Compound	System	Theory	Remark	Harmonic free energy of adsorption at 10 Pa and 200 °C [eV]	Harmonic free energy of adsorption at 10 Pa and 300 °C [eV]	Harmonic free energy of adsorption at 10 Pa and 400 °C [eV]
Al(acac)Cl2 adspecies on the (110) surface of Al/Co-terminated CoAl	acac: acetylacetonate	optB88-vdW//rev-vdW-DF2	the same calculation in rev-vdW-DF2 missed its lab check on binding energies	-0.46	-0.14	0.18
cyclo[C(CHCH2)CHCHCHCHCH] surface species on molybdenum (111)	-	rev-vdW-DF2	this method missed its lab check on binding energies	-1.81	-1.50	-1.20
RuF4 adsorbed on Ru(0001)	-	r2SCAN+rVV10//rev-vdW-DF2	the same calculation in rev-vdW-DF2 missed its lab check on binding energies; some starts fell apart, so it may be short-lived	-2.85	-2.56	-2.28
SiH2Cl2–TiSi2(131) adsorption system (Strukturbericht C54 substrate, Si/Ti termination, Miller indices in the a < b < c setting)	-	RPBE//rev-vdW-DF2	the same calculation in rev-vdW-DF2 missed its lab check on binding energies; some starts fell apart, so it may be short-lived	0.55	0.80	1.04
Al(CH3CH(CH2)CH3)3 adsorbed on Al-terminated Al3Ti(110)	-	optB88-vdW//rev-vdW-DF2	the same calculation in rev-vdW-DF2 missed its lab check on binding energies	0.30	0.61	0.91
SiH3F adsorbed on the (111) facet of NiSi2 with Si as the terminating layer	-	rev-vdW-DF2	this method missed its lab check on binding energies	0.81	1.02	1.22
SiF3CH3 adsorbed on the Ni/Si-terminated NiSi(111) surface	-	optB88-vdW//rev-vdW-DF2	the same calculation in rev-vdW-DF2 missed its lab check on binding energies	0.73	0.95	1.17
surface-bound CH3NCCH2 on IrSi (011) in the b < a < c axis setting, Si-terminated	-	r2SCAN+rVV10//rev-vdW-DF2	the same calculation in rev-vdW-DF2 missed its lab check on binding energies	-1.59	-1.29	-0.99